cubic CoSi in P2_13, randomly placed Si vacancies, 24% of Si sites or 12.0 defects per 100 total sites, initial magnetic moments parallel by LDA on PBEsol geometries → magnetic moment magnitude averaged over atoms 0.08 μB, maximum magnitude of the on-site magnetic moment 1.13 μB
hexagonal Co in P6_3/mmc, randomly placed P atoms on Co sites, 12.0 for every 100 sites of the host lattice, starting from ferromagnetic order by PBEsol → magnetic moment magnitude averaged over atoms 1.16 μB, maximum magnitude of the on-site magnetic moment 1.64 μB
amorphous CoAl, melt-quenched, begun with parallel moments by LDA on PBEsol geometries (remark: a learned potential made the glass) → mean size of an atom's magnetic moment 0.12 μB, largest size of an atom's magnetic moment 1.04 μB
tetragonal Al3V in I4/mmm, randomly placed Al vacancies, D022 structure, 6.2 per 100 lattice sites, or 8% of the Al sites, begun with parallel moments by LDA on PBEsol geometries (remark: a cell changed shape, which a film might not allow) → magnetic moment magnitude averaged over atoms 0.02 μB, maximum magnitude of the on-site magnetic moment 1.18 μB